DFT results

Q: What does r2SCAN+rVV10 give for monoclinic CoVTe4 [P2/m, no. 10]?
A: The mean Co Bader volume is 12.0 Å³, the mean V Bader volume is 11.6 Å³ and the mean Te Bader volume is 30.7 Å³.

Q: What does r2SCAN meta-GGA give for tetragonal Ti6MnCu [I4/mmm, no. 139]?
A: The ω_p is 2.31 eV, the rms Fermi velocity ⟨v_F²⟩^(1/2) is 1.93 ×10⁵ m/s, the resistivity–mean free path product (ρλ) is 20.1 ×10⁻¹⁶ Ω m², the ω_p,min is 1.90 eV, the maximum Drude plasma frequency is 2.49 eV and the ρλ along the most favorable axis is 17.5 ×10⁻¹⁶ Ω m².